With HSE06, we obtain for tetragonal (P42/nmc) ZrO2 co-doped with 6.25 at.% Sc and 6.25 at.% Nb (cation basis) (0 GPa, Zr28Sc2Nb2O64 quasirandom supercell, single configuration) (remark: the same calculation in r2SCAN+rVV10 missed its lab check) a one third of the trace of the static dielectric tensor at fixed strain of 56.4, a smallest eigenvalue of the static εr tensor at zero strain change of 18.9, an intermediate principal static κ at fixed strain of 72.9 and an ε_max^S (static, largest principal value) of 77.5.
Calculations on lone aluminum adatom on suspended monolayer 1H-TaS2 with a tantalum monovacancy with rev-vdW-DF2 (remark: not checked against measurements; leaving the opening costs more) yield a penetration barrier through the sheet from the landing site of 0.03 eV and a through-plane migration barrier across the sheet from the deepest site of 0.06 eV.
Calculations on N on O's site next to Si on Al's site in alpha-Al2O3 in R-3c (charge 0, atom: Si with 1 N at 1.72 Å and 5 O at 1.79 to 1.97 Å, part of the defect) with r2SCAN yield a Si Bader charge q (ground state) of 3.16 e.
Calculations on H2O adsorbed on a full inhibitor layer of 3-hexyne (bound by hexyne + H* → C6H11*; 2.8 per nm²) on native copper oxide modeled as Cu2O(100) with 5.6 bridging OH nm⁻² (simulation cell cross-section 1.43 nm²) with transition-state theory on rev-vdW-DF2//r2SCAN+rVV10 (remark: r2SCAN+rVV10 missed its lab check on layers' densities and losses) yield an Arrhenius activation energy of molecular desorption at 250 °C of 0.38 eV, a log10 of the rate coefficient for molecular desorption in s⁻¹ at 150 °C of 11.4, a log10 of the rate coefficient for molecular desorption in s⁻¹ at 250 °C of 12.3 and a log10 of the rate coefficient for molecular desorption in s⁻¹ at 350 °C of 12.9.
With HSE06, we obtain for H interstitial in 2:1:2 (In:Ga:Zn) amorphous In-Ga-Zn oxide (161-atom model no. 1) (remark: a learned potential made the glass; not checked against measurements; the RPA puts such levels lower in energy; the trap may ionise in a larger cell) a trap depth below EC of the (+1/-1) level, with the energetically preferred site taken for each charge of -0.71 eV.
With PBEsol on rescaled r2SCAN geometries (VASP), we obtain for Fe occupying an interstitial site at a (111) extrinsic fault in silicon in Fd-3m (defect charge 0, most favorable bulk site taken as zero) (remark: not checked against measurements) an E_seg (0.4 Å from the fault midplane, coordinated by 4 Si) of 0.057 eV and an E_seg (3.1 Å from the fault midplane, coordinated by 2 Si) of -0.224 eV.
Calculations on an unsupported 4-cation-layer (011) slab cleaved from ferroelectric o-Hf0.5Zr0.5O2 (Pca21) (polar axis c, Hf and Zr in alternate planes, 1×2 cell, with 1 × (O²⁻ added on the positive face and O²⁻ taken off on the negative face) per 75 Å² cell, faces named by its polarization as cut) with LDA on r2SCAN+rVV10 geometries (remark: not checked against measurements) yield a bulk energy of the parent phase with respect to monoclinic P21/c bulk of 43.3 meV per cation.
Calculations on the gas-phase reaction Cr(CO)5(OH2) → Cr(CO)4(OH2) + CO with a collision-limit estimate on CCSD(T)//PBE0-D3(BJ) (remark: not checked against measurements; a structure keeps a stray imaginary mode; the program warned about an electronic state) yield a log10 of an upper bound on the high-pressure rate constant in s⁻¹ at 200 °C of 3.2, a log10 of an upper bound on the high-pressure rate constant in s⁻¹ at 300 °C of 5.7 and a log10 of an upper bound on the high-pressure rate constant in s⁻¹ at 400 °C of 7.5.